Simulation summary

a Si dangling bond (backed by three Si) near the interface of Si2N2O on Si(001), 1.0 Å into the Si from interface 2, total charge 0, reaction: Si• + HF → Si-F + H by r2SCAN (remark: one path at one site in one model; the released atom ends up bonded, not free; not checked against measurements) → energy of the initial state with respect to the neutral dangling bond plus free HF 0.31 eV, ΔE_FS vs. DB⁰ + HF(g) -0.28 eV, ΔE_rxn (separated reactants → separated products) 0.50 eV
Si_3≡C• defect near the interface of SiO2 on the polar faces of 4H-SiC, 0.8 Å into the 4H-SiC from interface 2, the C face, (000-1), of 4H-SiC against SiO2, total charge 0, reaction: C• + HF → C-F + H by RPBE (remark: one path at one site in one model; not checked against measurements) → energy of the initial state with respect to the neutral dangling bond plus free HF 0.07 eV, relative energy of the transition state (zero: separated neutral dangling bond and HF gas molecule) 3.42 eV, ΔE_FS vs. DB⁰ + HF(g) 2.79 eV, ΔE_rxn (separated reactants → separated products) 2.65 eV
Si dangling bond (backed by two O and one Ge) near the interface of SiO2 on Ge(001), 1.1 Å into the amorphous SiO2 from interface 2, total charge 0, reaction: Si• + HF → Si-F + H by HSE06 (remark: one path at one site in one model; the released atom ends up bonded, not free; not checked against measurements) → energy of the initial state with respect to the neutral dangling bond plus free HF -0.17 eV, relative energy of the transition state (zero: separated neutral dangling bond and HF gas molecule) 0.02 eV, ΔE_rxn (separated reactants → separated products) -0.48 eV
SiO2 on Si(110), Si dangling bond (backed by three Si, a centre of the Pb family) near the interface, 0.7 Å into the Si from interface 2, total charge 0, reaction: Si• + HF → Si-F + H by LC-ωPBE (remark: one path at one site in one model; the released atom ends up bonded, not free; an end point may not be fully relaxed; the path dips below its start; not checked against measurements) → energy of the initial state with respect to the neutral dangling bond plus free HF 0.50 eV